We ran PET-OMat-S (machine-learned potential) on Pd7V (Fm-3m) and found that its incompressibility is 191 GPa. When ordered GaTe0.75Se0.25 (Pm) is calculated with HSE06+D3(BJ) (remark: without LO-TO splitting), the highest optical phonon frequency at Γ is 301 1/cm. When AgCuMnS4Sb (I-4) is calculated with GGA-PBEsol, the density of electronic states g(E) within roughly 0.4 eV on either side of the Fermi level is 0.315 states/eV per atom, the DOS spin polarization near E_F is 61.44 %, the maximum zone-centre vibrational frequency of the computational cell is 323.6 1/cm and the max. atomic spin moment m_s is 3.538 μB. When ordered In0.5Al1.5O3 (Cm) is calculated with GGA-PBEsol, the static ε_r is 9.7. When Cu2InSScSe3 (P1) is calculated with GGA-PBEsol (remark: doubtful), the static ε_r is 13.1. When AtCaHO (C2/m) is calculated with AM05, the volume per atom is 22.2 Å³ per atom. We ran GW (G0W0 from PBEsol) on P3W2 (P-6m2) and found that its density of electronic states g(E) within roughly 0.2 eV on either side of the Fermi level is 0.228 states/eV per atom. When Li2AgCl3 (Immm) is calculated with r2SCAN+SOC, the hole effective mass m_h* harmonically averaged over directions is 1.438 m_e. We ran MACE-MPA-0+D3(BJ) (machine-learned potential) on AlInN4Y2 (I-4) (remark: without LO-TO splitting) and found that its highest optical phonon frequency at Γ is 611 1/cm. When CSiSn2 (P3m1) (+2% uniaxial strain parallel to [0001]) is calculated with HSE, the theoretical band gap is 0.00 eV. When Mg2Zn2S3Te (Amm2) (-1.2% uniaxial strain along [010]) is calculated with GGA-PBEsol (remark: doubtful), the static ε_r is 8.8. We ran HSE06+BSE on TlScCdF6 (P312) (on the lattice of CsScCdF6) and found that its lowest direct exciton binding energy is 1.861 eV, its energy of the lowest optically active exciton is 5.160 eV and its refractive index at 589 nm including excitonic effects is 1.659.